First-principles data

* an interstitial O2 molecule in amorphous InGaZnO4 of low density (4.75 g/cm³), Fermi level at the conduction band minimum, against O2 gas: hybrid DFT (HSE06) (remark: a learned potential made the glass; not checked against measurements, and a related check on crystals missed; without dispersion) standard deviation of the defect formation energy over void-adjacent sites (q = 0) 0.01 eV, standard deviation of the defect formation energy over void-adjacent sites (q = -1) 0.26 eV, standard deviation of the defect formation energy over void-adjacent sites (q = -2) 0.36 eV
* (O2)_i in amorphous In–Ga–Zn–O (In:Ga:Zn = 1:4:1), EF at the CBM, relative to O2 gas: HSE06 (relaxed in HSE06) (remark: a learned potential made the glass; not checked against measurements, and a related check on crystals missed; without dispersion) standard deviation of the defect formation energy over void-adjacent sites (q = 0) 0.40 eV, standard deviation of the defect formation energy over void-adjacent sites (q = -1) 0.35 eV, standard deviation of the defect formation energy over void-adjacent sites (q = -2) 0.21 eV